Computed values

Al substituting for Mo at the coincidence interface of tetragonal MoSi2(110) with Ru(0001), most stable site, one solute atom per 1.24 nm², matched at 7:19 surface cells, rotated by 4.2°, Ru strained by 1.6% and 1.3% / r²SCAN (remark: an idealized interface, with no sites tried inside the Ru; a lower structure may exist; a lower, rearranged form isn't counted) / smallest Al-Ru spacing around the Al solute: 2.51 angstrom / smallest Al-Si spacing around the Al solute: 2.60 angstrom / smallest Al-Mo spacing around the Al solute: 3.08 angstrom / Al solute charge from Bader analysis: 1.96 e / Voronoi atomic volume of segregated Al: 14.1 Å^3